non-crystalline InGaZnO<sub>4</sub> formed by cooling at 270 kelvin per picosecond, 96 O atoms, defect-free, quenched sample 7; r²SCAN with semicore states (remark: such values missed their lab check; a learned potential made the glass); avg. ¹⁷O QCC magnitude (C_Q, all sites): 3.76 MHz; ¹⁷O QCC C_Q (mean magnitude over the 46 oxygen atoms coordinated to 3 metal centers): 4.95 MHz; ¹⁷O QCC C_Q (mean magnitude over the 48 oxygen atoms coordinated to 4 metal centers): 2.70 MHz